First-principles data

CmCl3 [P63/m, no. 176] was studied in DFT (r2SCAN), where its electron effective mass for density of states calculations equals 27 m₀, its conduction-band effective DOS at 300 K equals 3.5e+21 cm⁻³, its energy offset of the next same-spin conduction band equals 0.00 eV, its effective mass (holes) equals 3.8 m₀, its valence-band density-of-states effective mass equals 7.9 m₀ and its effective DOS N_v (T = 300 K) equals 5.6e+20 cm⁻³.
Dion–Jacobson phase CsSr2Nb3O10 was studied in DFT (r2SCAN), where its electron effective mass for density of states calculations equals 0.89 m₀, its conduction-band effective DOS at 300 K equals 2.1e+19 cm⁻³, its CB1–CB2 separation equals 0.51 eV, its effective mass (holes) equals 3.4 m₀, its valence-band density-of-states effective mass equals 7.2 m₀ and its effective DOS N_v (T = 300 K) equals 4.8e+20 cm⁻³.
Na1 Nd1 O12 P4 [P21/c, no. 14] was studied in DFT (r2SCAN), where its electron effective mass for density of states calculations equals 0.65 m₀, its conduction-band effective DOS at 300 K equals 1.3e+19 cm⁻³, its CB1–CB2 separation equals 0.30 eV, its effective mass (holes) equals 9.3 m₀, its valence-band density-of-states effective mass equals 11 m₀ and its effective DOS N_v (T = 300 K) equals 9e+20 cm⁻³.
K2 Pa1 S6 U1 [P4/mmm, no. 123] was studied in r2SCAN+rVV10, where its electron effective mass for density of states calculations equals 6.3 m₀, its conduction-band effective DOS at 300 K equals 3.9e+20 cm⁻³, its energy offset of the next same-spin conduction band equals 0.00 eV, its effective mass (holes) equals 0.62 m₀, its valence-band density-of-states effective mass equals 2.4 m₀ and its effective DOS N_v (T = 300 K) equals 9.5e+19 cm⁻³.
chromic sulfate [P21/c, no. 14] was studied in r2SCAN+U, where its electron effective mass for density of states calculations equals 6.8 m₀, its conduction-band effective DOS at 300 K equals 4.5e+20 cm⁻³, its energy offset of the next same-spin conduction band equals 0.00 eV, its effective mass (holes) equals 31 m₀, its valence-band density-of-states effective mass equals 19 m₀ and its effective DOS N_v (T = 300 K) equals 2e+21 cm⁻³.
Within r2SCAN+rVV10, C16H24N6O10 [P-1] is found to have an electron effective mass for density of states calculations of 10 m₀, a conduction-band effective DOS at 300 K of 7.9e+20 cm⁻³, a CB1–CB2 separation of 0.02 eV, an effective mass (holes) of 7.3 m₀, a valence-band density-of-states effective mass of 6.7 m₀ and an effective DOS N_v (T = 300 K) of 4.4e+20 cm⁻³.
Within r2SCAN+rVV10, As1 Br6 Na3 [P21/c, no. 14] is found to have an electron effective mass for density of states calculations of 1.6 m₀, a conduction-band effective DOS at 300 K of 5.1e+19 cm⁻³, a CB1–CB2 separation of 0.02 eV, an effective mass (holes) of 3.7 m₀, a valence-band density-of-states effective mass of 8.0 m₀ and an effective DOS N_v (T = 300 K) of 5.7e+20 cm⁻³.
Be3 O5 Rb4 [C2/c, no. 15] was studied in DFT (r2SCAN), where its electron effective mass for density of states calculations equals 0.45 m₀, its conduction-band effective DOS at 300 K equals 7.6e+18 cm⁻³, its CB1–CB2 separation equals 1.30 eV, its effective mass (holes) equals 14 m₀, its valence-band density-of-states effective mass equals 16 m₀ and its effective DOS N_v (T = 300 K) equals 1.6e+21 cm⁻³.
SrSnSeS [Pmm2] was studied in r2SCAN+rVV10, where its electron effective mass for density of states calculations equals 0.62 m₀, its conduction-band effective DOS at 300 K equals 1.2e+19 cm⁻³, its CB1–CB2 separation equals 0.44 eV, its effective mass (holes) equals 0.16 m₀, its valence-band density-of-states effective mass equals 0.26 m₀ and its effective DOS N_v (T = 300 K) equals 3.3e+18 cm⁻³.
Within DFT (r2SCAN), Ca1 Mn1 O1 Se1 [Cmc21, no. 36] is found to have an electron effective mass for density of states calculations of 0.63 m₀, a conduction-band effective DOS at 300 K of 1.3e+19 cm⁻³, an energy offset of the next same-spin conduction band of 0.01 eV, an effective mass (holes) of 2.8 m₀, a valence-band density-of-states effective mass of 6.3 m₀ and an effective DOS N_v (T = 300 K) of 4e+20 cm⁻³.
O4 Ta1 Zr1 [I41md, no. 109] was studied in DFT (r2SCAN), where its electron effective mass for density of states calculations equals 4.8 m₀, its conduction-band effective DOS at 300 K equals 2.6e+20 cm⁻³, its energy offset of the next same-spin conduction band equals 0.06 eV, its effective mass (holes) equals 2.0 m₀, its valence-band density-of-states effective mass equals 4.4 m₀ and its effective DOS N_v (T = 300 K) equals 2.3e+20 cm⁻³.
Within DFT (r2SCAN), Br2 Cu2 O6 Pb1 Se2 [Cmcm, no. 63] is found to have an electron effective mass for density of states calculations of 3.3 m₀, a conduction-band effective DOS at 300 K of 1.5e+20 cm⁻³, an energy offset of the next same-spin conduction band of 0.00 eV, an effective mass (holes) of 1.5 m₀, a valence-band density-of-states effective mass of 2.4 m₀ and an effective DOS N_v (T = 300 K) of 9.3e+19 cm⁻³.
Cd1 Cl6 Sn1 Tl2 [R-3, no. 148] was studied in r2SCAN+rVV10, where its electron effective mass for density of states calculations equals 0.98 m₀, its conduction-band effective DOS at 300 K equals 2.4e+19 cm⁻³, its CB1–CB2 separation equals 1.04 eV, its effective mass (holes) equals 0.95 m₀, its valence-band density-of-states effective mass equals 2.7 m₀ and its effective DOS N_v (T = 300 K) equals 1.1e+20 cm⁻³.
tetragonal pentaerythritol (C5H12O4) was studied in r2SCAN+rVV10, where its electron effective mass for density of states calculations equals 1.0 m₀, its conduction-band effective DOS at 300 K equals 2.5e+19 cm⁻³, its CB1–CB2 separation equals 2.63 eV, its effective mass (holes) equals 4.3 m₀, its valence-band density-of-states effective mass equals 10 m₀ and its effective DOS N_v (T = 300 K) equals 8.3e+20 cm⁻³.
Within r2SCAN+U+rVV10, Cl6 H2 Mn1 [C2/c, no. 15] is found to have an electron effective mass for density of states calculations of 6.2 m₀, a conduction-band effective DOS at 300 K of 3.8e+20 cm⁻³, an energy offset of the next same-spin conduction band of 0.00 eV, a ΔE from CBM to opposite-spin CBM of 1.80 eV, an effective mass (holes) of 3.4 m₀ and a valence-band density-of-states effective mass of 2.6 m₀.
Rb2CuAsCl6 [Fm-3m] was studied in r2SCAN+rVV10, where its electron effective mass for density of states calculations equals 0.90 m₀, its conduction-band effective DOS at 300 K equals 2.1e+19 cm⁻³, its CB1–CB2 separation equals 2.19 eV, its effective mass (holes) equals 0.42 m₀, its valence-band density-of-states effective mass equals 1.1 m₀ and its effective DOS N_v (T = 300 K) equals 3.1e+19 cm⁻³.
Within r2SCAN+U, O6 Ta1 Ti2 [C2/m, no. 12] is found to have an electron effective mass for density of states calculations of 2.4 m₀, a conduction-band effective DOS at 300 K of 9e+19 cm⁻³, an energy offset of the next same-spin conduction band of 0.27 eV, an effective mass (holes) of 4.5 m₀, a valence-band density-of-states effective mass of 7.8 m₀ and an effective DOS N_v (T = 300 K) of 5.5e+20 cm⁻³.
Ba2 Cs1 H11 Ni2 [I4/mmm, no. 139] was studied in DFT (r2SCAN), where its electron effective mass for density of states calculations equals 0.76 m₀, its conduction-band effective DOS at 300 K equals 1.7e+19 cm⁻³, its CB1–CB2 separation equals 1.07 eV, its effective mass (holes) equals 1.3 m₀, its valence-band density-of-states effective mass equals 6.7 m₀ and its effective DOS N_v (T = 300 K) equals 4.4e+20 cm⁻³.
Within r2SCAN+rVV10, Br1 Cl1 H1 K3 [P21/m, no. 11] is found to have an electron effective mass for density of states calculations of 1.6 m₀, a conduction-band effective DOS at 300 K of 4.9e+19 cm⁻³, a CB1–CB2 separation of 0.70 eV, an effective mass (holes) of 8.1 m₀, a valence-band density-of-states effective mass of 12 m₀ and an effective DOS N_v (T = 300 K) of 1e+21 cm⁻³.
Within DFT (r2SCAN), Na3 S6 Sb1 Sc2 [C2/m, no. 12] is found to have an electron effective mass for density of states calculations of 2.1 m₀, a conduction-band effective DOS at 300 K of 7.9e+19 cm⁻³, a CB1–CB2 separation of 0.04 eV, an effective mass (holes) of 1.4 m₀, a valence-band density-of-states effective mass of 4.6 m₀ and an effective DOS N_v (T = 300 K) of 2.5e+20 cm⁻³.
Rb3NpF6 [P21/c] was studied in DFT (r2SCAN), where its electron effective mass for density of states calculations equals 0.34 m₀, its conduction-band effective DOS at 300 K equals 4.9e+18 cm⁻³, its energy offset of the next same-spin conduction band equals 0.56 eV, its ΔE from CBM to opposite-spin CBM equals 0.11 eV, its valence-band density-of-states effective mass equals 27 m₀ and its effective DOS N_v (T = 300 K) equals 3.5e+21 cm⁻³.
Within DFT (r2SCAN), F5 Na2 Sc1 [Cmcm, no. 63] is found to have an electron effective mass for density of states calculations of 16 m₀, a conduction-band effective DOS at 300 K of 1.5e+21 cm⁻³, a CB1–CB2 separation of 0.00 eV, an effective mass (holes) of 8.6 m₀, a valence-band density-of-states effective mass of 9.6 m₀ and an effective DOS N_v (T = 300 K) of 7.5e+20 cm⁻³.
Within DFT (r2SCAN), Ag1 F6 Li1 Zr1 [P-31c, no. 163] is found to have an electron effective mass for density of states calculations of 0.76 m₀, a conduction-band effective DOS at 300 K of 1.7e+19 cm⁻³, a CB1–CB2 separation of 0.70 eV, an effective mass (holes) of 13 m₀, a valence-band density-of-states effective mass of 18 m₀ and an effective DOS N_v (T = 300 K) of 2e+21 cm⁻³.
Within DFT (r2SCAN), Bi1 O12 Tl2 U3 [R-3m, no. 166] is found to have an electron effective mass for density of states calculations of 2.9 m₀, a conduction-band effective DOS at 300 K of 1.3e+20 cm⁻³, an energy offset of the next same-spin conduction band of 0.98 eV, a ΔE from CBM to opposite-spin CBM of 0.99 eV, an effective mass (holes) of 13 m₀ and a valence-band density-of-states effective mass of 9.2 m₀.
C20H24N6NiO4 [P-1] was studied in r2SCAN+rVV10, where its electron effective mass for density of states calculations equals 11 m₀, its conduction-band effective DOS at 300 K equals 8.9e+20 cm⁻³, its CB1–CB2 separation equals 0.41 eV, its effective mass (holes) equals 39 m₀, its valence-band density-of-states effective mass equals 18 m₀ and its effective DOS N_v (T = 300 K) equals 1.9e+21 cm⁻³.
Within DFT (r2SCAN), Ag2 Ba1 S2 [Pnma, no. 62] is found to have an electron effective mass for density of states calculations of 0.25 m₀, a conduction-band effective DOS at 300 K of 3.2e+18 cm⁻³, a CB1–CB2 separation of 0.95 eV, an effective mass (holes) of 0.71 m₀, a valence-band density-of-states effective mass of 0.95 m₀ and an effective DOS N_v (T = 300 K) of 2.3e+19 cm⁻³.
Within r2SCAN+U, B4 O7 V1 [Cmcm, no. 63] is found to have an electron effective mass for density of states calculations of 6.8 m₀, a conduction-band effective DOS at 300 K of 4.4e+20 cm⁻³, an energy offset of the next same-spin conduction band of 0.00 eV, a valence-band density-of-states effective mass of 19 m₀, an effective DOS N_v (T = 300 K) of 2.1e+21 cm⁻³ and a ΔE to next VB (same spin) of 0.02 eV.
Ba2Sb2O5 [P21/c] was studied in DFT (r2SCAN), where its electron effective mass for density of states calculations equals 0.64 m₀, its conduction-band effective DOS at 300 K equals 1.3e+19 cm⁻³, its CB1–CB2 separation equals 1.01 eV, its effective mass (holes) equals 1.9 m₀, its valence-band density-of-states effective mass equals 3.8 m₀ and its effective DOS N_v (T = 300 K) equals 1.9e+20 cm⁻³.
Within r2SCAN+U, Fe1 O6 Pd1 Te1 [C2, no. 5] is found to have an electron effective mass for density of states calculations of 5.6 m₀, a conduction-band effective DOS at 300 K of 3.3e+20 cm⁻³, an energy offset of the next same-spin conduction band of 0.01 eV, an effective mass (holes) of 23 m₀, a valence-band density-of-states effective mass of 15 m₀ and an effective DOS N_v (T = 300 K) of 1.4e+21 cm⁻³.
Within DFT (r2SCAN), Bi1 Ca1 O5 V1 [Pbca, no. 61] is found to have an electron effective mass for density of states calculations of 7.4 m₀, a conduction-band effective DOS at 300 K of 5e+20 cm⁻³, a CB1–CB2 separation of 0.00 eV, an effective mass (holes) of 6.8 m₀, a valence-band density-of-states effective mass of 8.5 m₀ and an effective DOS N_v (T = 300 K) of 6.2e+20 cm⁻³.
Within r2SCAN+rVV10, La1 Li2 Pu1 Se4 [P2/m, no. 10] is found to have an electron effective mass for density of states calculations of 16 m₀, a conduction-band effective DOS at 300 K of 1.6e+21 cm⁻³, an energy offset of the next same-spin conduction band of 0.00 eV, an effective mass (holes) of 14 m₀, a valence-band density-of-states effective mass of 10 m₀ and an effective DOS N_v (T = 300 K) of 7.9e+20 cm⁻³.
Within DFT (r2SCAN), Ca1 Cu2 O4 Sr1 [Amm2, no. 38] is found to have an electron effective mass for density of states calculations of 11 m₀, a conduction-band effective DOS at 300 K of 8.9e+20 cm⁻³, an energy offset of the next same-spin conduction band of 0.29 eV, an effective mass (holes) of 0.90 m₀, a valence-band density-of-states effective mass of 4.0 m₀ and an effective DOS N_v (T = 300 K) of 2e+20 cm⁻³.